Formula, Symmetry, Theory, Result
Co6NiRh, P-6m2, r2SCAN with spin–orbit coupling, "orbital moments (spins along c, Rh) 0.050 μB; orbital moments (spins along a, Rh) 0.045 μB"
K2MnCr2S6, C2/m, r2SCAN with spin–orbit coupling, "orbital moments (spins along b, Cr) -0.016 μB; orbital moments (spins along a, Cr) -0.016 μB"
Ca2CrHfO6, P2_1/c, r2SCAN with spin–orbit coupling, "orbital moments (spins along [1 0 0.84], Cr) -0.045 μB; orbital moments (spins along [1 0 −0.11], Cr) -0.032 μB"
Mg2MnPt9, P4/mmm, r2SCAN with spin–orbit coupling, "orbital moments (spins along c, Mn) 0.023 μB; orbital moments (spins along a, Mn) 0.026 μB"
Co3Rh2, C2/m, r2SCAN with spin–orbit coupling, "orbital moments (spins along [1 0 0.11], Rh) 0.060 μB; orbital moments (spins along [0.46 0 1], Rh) 0.065 μB"
Fe2Ni3Ir2, C2/m, r2SCAN with spin–orbit coupling, "orbital moments (spins along [0.19 0 1], Fe) 0.088 μB; orbital moments (spins along [0.19 0 1], Ir) -0.015 μB; orbital moments (spins along b, Fe) 0.082 μB; orbital moments (spins along b, Ir) 0.017 μB"
CrP4 (chromium tetraphosphide), C2/c, r2SCAN with spin–orbit coupling, "orbital moments (spins along b, Cr) -0.005 μB; orbital moments (spins along [1 0 −0.39], Cr) -0.006 μB"
MnFeSn4, I422, r2SCAN with spin–orbit coupling, "orbital moments (spins along [1 −1 0], Mn) 0.035 μB; orbital moments (spins along [1 −1 0], Fe) 0.080 μB; orbital moments (spins along c, Mn) 0.018 μB; orbital moments (spins along c, Fe) 0.086 μB"
MnNiRh14, P4/mmm, r2SCAN with spin–orbit coupling, "orbital moments (spins along c, Mn) 0.024 μB; orbital moments (spins along [110], Mn) 0.031 μB; orbital moments (spins along [110], Ni) 0.060 μB"
VAu8, I4/mmm, r2SCAN with spin–orbit coupling, "orbital moments (spins along a, V) 0.061 μB; orbital moments (spins along [0 −0.54 1], V) 0.034 μB"
HfMnAl5, P4/mmm, r2SCAN with spin–orbit coupling, "orbital moments (spins along c, Mn) 0.029 μB; orbital moments (spins along a, Mn) 0.047 μB"
Ba2TaMoO6, Fm-3m, r2SCAN with spin–orbit coupling, "orbital moments (spins along c, Ta) -0.010 μB; orbital moments (spins along c, Mo) -0.065 μB; orbital moments (spins along a, Ta) -0.001 μB; orbital moments (spins along a, Mo) -0.062 μB"
VFe5Ni6, C2/m, r2SCAN with spin–orbit coupling, "orbital moments (spins along [0.12 0 1], V) -0.017 μB; orbital moments (spins along [1 0 −0.95], V) -0.019 μB"
YFe, R-3m, r2SCAN with spin–orbit coupling, "orbital moments (spins along c, Y) -0.009 μB; orbital moments (spins along c, Fe) 0.040 μB; orbital moments (spins along a, Y) -0.007 μB; orbital moments (spins along a, Fe) 0.041 μB"
Y2MgCo, P4/mmm, r2SCAN with spin–orbit coupling, "orbital moments (spins along c, Y) -0.005 μB; orbital moments (spins along a, Y) -0.006 μB"
V6MnRu5, Immm, r2SCAN with spin–orbit coupling, "orbital moments (spins along c, Mn) 0.014 μB; orbital moments (spins along b, Mn) 0.011 μB"